First-principles data

crystal & space group & experiment & functional & result \\
\hline
NdPd₂O₄(110) surface & #88 & - & r2SCAN & surface energy per unit area 1.54 J/m^2 \\
cubic NiO & - & formation enthalpy = -239.7 kJ/mol, or -1.242 eV/atom (rocksalt, 298 K) & r2SCANh & E_form -1.48 eV atom⁻¹ \\